Calculated properties

According to HSE06+D3(BJ), trigonal Ga4Al4TeSe7 [P3m1] (+1.5% equibiaxial strain in (0001), other strain components zero) has a computed band gap of 1.62 eV.

At the SOGGA level, double perovskite Ba2LuRuO6 (P-1 starting geometry) (remark: not the ground state) shows an E − E(Fm-3m) of 0.00 meV atom⁻¹.

According to rev-vdW-DF2, tetragonal NaHS [P4/nmm] has a computed band gap of 2.95 eV.

At the PET-OMat-S (machine-learned potential) level, triclinic Rh-Ir-Ni-Ru compound Rh4Ir6NiRu [P-1] shows a bulk modulus B of 289 GPa.

According to PBEsol, CuAu-ordered CuAlS2 has a computed smallest direct gap of 1.408 eV. Measurements on CuAlS2 (chalcopyrite, I-42d) find a band gap of 3.5 eV.

According to HSE06@PBE, LaCN2Cl [P21/m] (-2.4% biaxial strain in the (001) plane) has a computed band gap of 5.06 eV.

At the SevenNet-l3i5 (machine-learned potential) level, BaTiAs2 [P63/mmc] shows a bulk modulus B of 62 GPa.

According to r2SCAN, beta-AgGaO2 (-1% (100) biaxial strain) has an electron effective mass m* of 0.24 m₀.

According to HSE06, orthorhombic Ta-V-Pt compound TaVPt8 [Cmmm] has a cell volume per atom of 15.1 Å³/atom.

At the SevenNet-0 (machine-learned potential) level, tetragonal Lu-Pt-In compound Lu2Pt2In [P4/mbm] shows a min. optical phonon freq. at Γ (imag. as negative) of 31.31 cm^-1.

At the r2SCAN level, Ti2Co3Ag2 [R3m] shows an a of 2.775 Å, a length of lattice vector c of 45.58 Å, a crystallographic density D_x of 8.000 g/cm^3 and a ⟨d_NN⟩ of 2.637 Å.

According to r2SCAN, cubic Mo-Al compound Mo3Al [Fm-3m] has a min. optical phonon freq. at Γ (imag. as negative) of 178.3 cm^-1.

According to HSE06, Li2HgSnS2Te2 [P1] has a computed band gap of 1.55 eV.

According to sX-LDA, SrPtP6 [C2/m] has a computed smallest direct gap of 0.956 eV.

At the evGW0@r²SCAN level, monoclinic C2H3AuClN [P21/m] (at p = 1.5 GPa) shows a computed smallest direct gap of 5.799 eV.

According to LDA, Hf2WS2Se4 [Cm] has a density of states N(E) averaged over approximately E_F ± 0.2 eV of 0.504 states/eV per atom.